Simulation summary

monoclinic gadolinium oxide by DFT-r2SCAN -> net magnetic moment 2.8 μB per atom